{"compound": "La2Zr2O7", "space_group": "Cmc21", "method": "r2SCAN meta-GGA", "2p orbital population per O atom (occupied states)": 4.9, "occupied O 2p band centre relative to the VBM [eV]": -1.62}
{"compound": "InCl4", "space_group": "C2/m", "method": "r2SCAN+rVV10", "5s orbital population per In atom (occupied states)": 0.8, "occupied In 5s band centre relative to the VBM [eV]": -6.39, "5p orbital population per In atom (occupied states)": 1.4, "3p orbital population per Cl atom (occupied states)": 5.3, "occupied Cl 3p band centre relative to the VBM [eV]": -2.10}